Computed values

A (100) film of WRh2Co (about 8 Å thick ({0001} on the underlying hexagonal axes), with Ir for the outermost Co) was studied in HISS, where its density of states within about 0.2 eV of the Fermi level equals 0.312 states/eV per atom, its spin polarisation near the Fermi level equals -9.50 % and its largest spin moment on one atom equals 2.151 μB.
Within HSE06, an Y dopant on a Ba site (YBa) (site 1 of 2) in monoclinic Ba2ZnO3 (C2/c) (1 in 8) is found to have a computed widest gap near the Fermi level of 3.252 eV and a computed gap between filled and empty levels of 0.000 eV.
A Na dopant on a Ga site (NaGa) in chalcopyrite CuGaSe2 (I-42d) (1 in 10) was studied in SevenNet-0 (machine-learned potential), where its substitution energy equals 0.18 eV.
Within AM05, tetragonal FeAlGe(0 0 1) surface (P4/nmm) (10.9 Å film) is found to have a density of states within about 0.2 eV of the Fermi level of 0.600 states/eV per atom.
Within r2SCAN, tetragonal PtCu3(1 0 0) surface (I4/mmm) (3.7 Å film) is found to have a surface energy of 1.91 J/m2.
The (11-20) surface of GeHfO3 (R3m) (8.6 Å film) was studied in r2SCAN, where its surface energy equals 0.88 J/m2.
Within r2SCAN, Ni substituting for Sn in Pd2Sn (Pnma) (1 in 8) is found to have a density of states within about 0.4 eV of the Fermi level of 0.473 states/eV per atom.
orthorhombic V5Ru6Si (Cmmm) was studied in PBEsol, where its lowest optical phonon at the zone centre (negative if imaginary) equals 68.19 cm⁻¹.
Within MACE-MPA-0+D3(BJ) (machine-learned potential), a 2D sheet of monoclinic Cu2HfSe3 (P2_1/m) (1 layer) is found to have a cleavage energy of 0.58 J/m2.
A neutral Fe-on-Cu antisite in FePt9Cu2 (P4/mmm) (48-atom cell) was studied in r2SCAN (remark: not the ground state), where its density of states within about 0.4 eV of the Fermi level equals 0.794 states/eV per atom, its spin polarisation near the Fermi level equals -8.09 %, its net spin moment of the cell equals 22.25 μB and its largest spin moment on one atom equals 3.566 μB.
Within HSE12s, tetragonal TiIrO4(1 1 0) surface (I4_1md) (9.3 Å film) (remark: doubtful: this k-mesh is coarse for a metal) is found to have an ionization energy of 7.32 eV.
Within r2SCAN, cubic PdAl2(1 1 0) surface (Fm-3m) (18.7 Å film) is found to have a work function of 4.48 eV.
orthorhombic CsBr3(0 0 1) surface (Pnma) (14.3 Å film) was studied in PBEsol, where its electron affinity equals 4.13 eV.
Within sX-LDA, cubic Hf2Ir6B (Fm-3m) is found to have a computed band gap of 0.00 eV.
Within HISS+SOC, rhombohedral WB2(11-20) surface (R-3m) (11.7 Å film) is found to have a work function of 4.53 eV.
Neutral H at an interstitial site (H(i)) in tetragonal Sc3Zn2Ga (P4/mmm) (24-atom cell, from the pure elements) was studied in r2SCAN, where its formation energy equals -0.21 eV.
Within MACE-MPA-0 (machine-learned potential), rhombohedral Pd3Ge4 (R-3m) is found to have an elastic constant C44 of 34.25 GPa, a Poisson's ratio (Hill average) of 0.420, a longitudinal speed of sound in a polycrystal of 3.903 km/s, a transverse speed of sound in a polycrystal of 1.446 km/s and an elastic Debye temperature of 187.1 K.
orthorhombic Ag2Se(0 1 0) surface (Pnma) (9.6 Å film) was studied in r2SCAN+D3(BJ)-ATM, where its electron affinity equals 4.41 eV.
Within SevenNet-l3i5+D3(BJ) (machine-learned potential), Mg4ZnCdO6 (Pm) is found to have a volume of 10.2 Å³/atom.
Within r2SCAN+rVV10, a sheet of YHBrI (P63mc) (1 layer) (remark: doubtful) is found to have an ionization energy of 6.40 eV.
orthorhombic Nb2FeZn (Cmmm) was studied in PBEsol+DMFT, where its computed band gap equals 0.00 eV.
monoclinic Pb3Zr2SnO9 (Cm) was studied in AM05 (remark: doubtful), where its mean electron effective mass equals 0.37 m_e.
Within LDA, rhombohedral Ti7Sn4(10-11) surface (R-3m) (14.3 Å film) is found to have a work function of 3.94 eV.
Within r2SCAN, orthorhombic ordered CdS0.75Se0.25 (Pmn2_1) is found to have a computed band gap of 1.48 eV.